First-principles data

Within WC, a free-standing 2D crystal of GaTe (uniaxially strained in-plane by +3%, normal to a shortest lattice vector) is found to have an IP of 5.2 eV.
A free-standing 2D crystal of Ga₃N₃H₂ was studied in PBE (remark: doubtful), where its IP equals 2.1 eV.
A free-standing 2D crystal of ordered GeSe₀.₅Te₀.₅ (isotropic in-plane strain of +0.5%) was studied in LDA, where its IP equals 4.6 eV.
Within HSE06@PBE, a free-standing 2D crystal of PbO (εyy = +3%, other strain components zero, y in-plane and ⊥ shortest lattice vector) is found to have an IP of 5.3 eV.
Within HSE06, a free-standing 2D crystal of GeBi₂Te₄ (uniaxial ε = -1% along the shortest lattice translation) is found to have an IP of 5.4 eV.
A free-standing 2D crystal of ordered In₀.₅Ga₀.₅S was studied in PBEsol (remark: doubtful), where its IP equals 6.6 eV.
A sheet of WMoSeS2Te (+1.6% uniaxial strain along a shortest lattice vector, other dimensions held) was studied in HSE06@PBE (remark: doubtful), where its IP equals 6.1 eV.
Within SCAN, a free-standing 2D crystal of Hf₂SnS₃Se₃ (remark: doubtful) is found to have an IP of 6.4 eV.
Within PBE, a free-standing 2D crystal of ordered BiInSe₁.₅Te₀.₅S (remark: doubtful) is found to have an IP of 6.0 eV.
Within HSE03, a free-standing 2D crystal of ordered W₀.₅Mo₀.₅S₂ is found to have an IP of 6.1 eV.
A free-standing 2D crystal of TiSeTe was studied in HSE06 (remark: doubtful), where its IP equals 5.7 eV.
A free-standing 2D crystal of ordered WSe₁.₅Te₀.₅ (isotropic in-plane strain of +1.6%) was studied in RPBE (remark: doubtful), where its IP equals 4.7 eV.
Within HSE06@PBE, a free-standing 2D crystal of ordered Sn₀.₅Ge₀.₅Se₁.₂₅S₀.₇₅ (isotropic in-plane strain of -1.2%) (remark: doubtful: the step to a band edge, which was taken from another method's bands, may not hold here) is found to have an IP of 6.3 eV.
Within TPSS, a sheet of ZrPtS2Se2 (+1.5% uniaxial strain in its plane, at right angles to a shortest lattice vector) (remark: doubtful) is found to have an IP of 5.5 eV.
A free-standing 2D crystal of MgO was studied in HSE06, where its IP equals 6.0 eV.
A free-standing 2D crystal of ZnO was studied in HSE06, where its IP equals 5.1 eV.